DFT results

Calculations on tetragonal AgInSe2 with GGA-PBE yield a lowest q = 0 optical phonon frequency ν_opt (minus sign if imaginary) of 29.15 cm⁻¹.
Calculations on Ni9Al2Ge [P4/mmm] (+0.75% biaxial strain in the (100) plane) with GGA-PBEsol yield a magnetization M of 0.13 μB per atom.
Calculations on Bi2S3 [R-3m] with DFT-LDA yield a lowest q = 0 optical phonon frequency ν_opt (minus sign if imaginary) of 49.80 cm⁻¹.
With r2SCAN+D3(BJ), we obtain for Al7InN4P4 [Cm] (+2% biaxial strain in the (010) plane) a theoretical energy gap of 0.45 eV.